Task: estimate the PET-OMat-S (machine-learned potential) result for TiNb<sub>4</sub>C<sub>5</sub> in R-3m, No. 166.
Answer: lowest Γ-point phonon frequency excluding acoustic modes (imaginary reported as negative) 99.32 cm-1